Relaxed structures from a DFT study of S on O's site next to a vacancy of O in Ga2O3 (C2/m)

They can include metastable forms and reference structures, such as a clean host or a free molecule. Learned potentials proposed many of the starting structures, and made any amorphous part.

A periodic cell (Ga68O100S, charge +1, net moment 1 μB), relaxed in HSE06:
169
Lattice="-3.3507 -4.5598 -11.2842 -1.3888 -12.1593 5.641 -10.8679 6.0797 -5.6454" pbc="T T T"
Ga -13.513 1.52 -15.265
O -13.089 -4.558 -13.481
O -13.073 -1.521 -13.491
O -13.062 1.514 -13.49
Ga -10.176 -3.061 -12.929
Ga -10.186 -0.013 -12.947
O -9.203 -1.535 -12.646
O -9.21 -4.581 -12.504
Ga -13.452 -6.086 -12.353
Ga -13.458 -3.023 -12.359
Ga -13.422 0 -12.332
O -5.363 -4.553 -11.677
O -11.52 -6.028 -11.639
O -11.53 -3.088 -11.63
O -11.522 -0.031 -11.646
O -7.411 -6.073 -11.045
O -13.558 -7.562 -10.918
O -13.671 -4.566 -10.93
O -7.433 -3.074 -10.926
O -13.568 -1.551 -10.918
Ga -11.689 -7.608 -10.254
Ga -5.523 -6.081 -10.255
Ga -11.895 -4.554 -10.29
Ga -5.508 -3.036 -10.264
Ga -11.665 -1.53 -10.253
Ga -11.673 -10.637 -10.236
Ga -11.691 1.508 -10.242
O -9.786 -7.574 -10.007
Ga -8.901 -5.967 -9.965
O -3.616 -6.079 -9.935
O -9.744 -1.582 -9.913
O -9.782 1.498 -9.914
Ga -8.77 -9.079 -9.621
Ga -8.68 -3.048 -9.58
Ga -8.796 -0.021 -9.622
O -12.023 -12.157 -9.079
O -12.019 -9.107 -9.084
O -5.816 -7.616 -9.113
O -11.901 -6.031 -9.101
O -5.797 -4.534 -9.114
O -11.926 -3.084 -9.096
O -5.914 -1.534 -9.086
O -12.009 -0.025 -9.088
O -12.018 3.034 -9.093
S -7.96 -6.04 -7.994
O -8.334 -12.184 -7.857
O -8.326 0.019 -7.852
O -8.349 -9.162 -7.838
O -8.339 -2.994 -7.808
Ga -5.47 -10.64 -7.308
Ga -11.578 -9.134 -7.308
Ga -5.476 -7.592 -7.307
Ga -11.54 -6.069 -7.293
Ga -5.453 -4.557 -7.302
Ga -11.56 -3.028 -7.292
Ga -5.441 -1.522 -7.312
Ga -11.572 0.009 -7.308
Ga -11.555 3.045 -7.32
O -4.48 -12.163 -7.021
O -10.591 -10.653 -7.011
O -4.486 -9.117 -7.014
O -10.587 -7.609 -7.021
O -4.468 -6.082 -7.002
O -10.56 -4.542 -7.023
O -4.446 -3.036 -7.021
O -10.582 -1.507 -7.009
O -10.575 1.522 -7.026
O -10.558 4.558 -7.031
Ga -8.681 -13.692 -6.701
Ga -8.678 -10.683 -6.699
Ga -2.536 -3.039 -6.703
Ga -8.67 -1.463 -6.671
Ga -8.669 1.535 -6.684
Ga -8.713 -7.708 -6.592
Ga -8.695 -4.454 -6.538
O -6.795 -13.699 -6.015
O -6.801 -10.657 -5.999
O -12.911 -9.131 -6.011
O -6.778 -7.638 -5.952
O -12.894 -6.073 -6.022
O -6.776 -1.504 -6.003
O -6.777 1.521 -5.996
O -6.743 -4.499 -5.931
O -8.847 -12.181 -5.285
O -8.854 -9.145 -5.254
O -2.701 -4.575 -5.284
O -2.687 -1.515 -5.307
O -8.83 0.007 -5.277
O -8.821 3.035 -5.272
O -8.834 -6.071 -5.242
O -8.838 -3.004 -5.239
Ga -6.971 -12.169 -4.595
Ga -6.954 -9.121 -4.571
Ga -13.066 -7.606 -4.609
Ga -6.944 -6.077 -4.557
Ga -6.908 -3.029 -4.571
Ga -6.932 0.011 -4.609
Ga -6.941 3.041 -4.584
O -4.997 -15.19 -4.294
O -5.064 -12.18 -4.271
O -5.055 -9.109 -4.253
O -11.158 -7.607 -4.28
O -5.034 -6.083 -4.257
O -11.155 -4.563 -4.279
O -5.009 -3.031 -4.264
O -11.169 -1.521 -4.263
O -5.029 0.008 -4.261
O -11.147 1.509 -4.287
Ga -4.038 -13.672 -3.982
Ga -4.132 -10.646 -3.96
Ga -10.2 -9.138 -3.956
Ga -4.047 -7.601 -3.977
Ga -10.18 -6.087 -3.955
Ga -4.043 -4.564 -3.989
Ga -10.194 -3.038 -3.955
Ga -4.026 -1.509 -4.021
Ga -10.174 -0.005 -3.981
Ga -10.176 3.034 -3.987
O -7.288 -10.648 -3.431
O -7.303 -7.599 -3.414
O -7.285 -4.548 -3.413
O -7.279 -1.5 -3.441
O -7.267 1.508 -3.419
O -3.558 -1.518 -2.261
O -3.558 -13.672 -2.218
O -3.574 -10.643 -2.219
O -9.709 -9.117 -2.198
O -3.569 -7.608 -2.208
O -9.713 -6.079 -2.192
O -3.575 -4.573 -2.217
O -9.708 -3.033 -2.193
O -3.611 1.515 -2.218
Ga -6.83 -10.644 -1.656
Ga -6.84 -1.521 -1.68
Ga -6.824 -7.602 -1.649
Ga -6.815 -4.558 -1.647
O -5.834 -12.163 -1.38
O -5.835 -9.126 -1.375
O -5.833 -6.082 -1.367
O -11.954 -4.55 -1.389
O -5.831 -3.026 -1.395
Ga -3.919 -12.16 -1.056
Ga -3.927 -9.121 -1.05
Ga -3.899 -3.043 -1.098
Ga -3.876 -0.018 -1.103
Ga -10.044 -7.598 -1.035
Ga -3.926 -6.082 -1.046
Ga -10.05 -4.565 -1.043
O -2.039 -9.121 -0.368
O -8.162 -7.596 -0.352
O -2.041 -6.079 -0.364
O -8.172 -4.549 -0.366
O -2.027 -3.036 -0.387
O -4.088 -10.642 0.349
O -4.093 -7.6 0.356
O -10.207 -6.07 0.365
O -4.088 -4.543 0.355
Ga -2.201 -10.643 1.038
Ga -2.193 -4.569 1.028
Ga -2.214 -7.6 1.05
O -6.42 -9.107 1.366
O -6.414 -6.049 1.373
Ga -5.432 -10.625 1.639
Ga -5.438 -7.579 1.65
O -2.532 -12.163 2.191
O -2.552 -9.129 2.195
O -2.557 -6.082 2.198
Ga -2.056 -12.161 3.961
Ga -2.105 -9.129 3.97
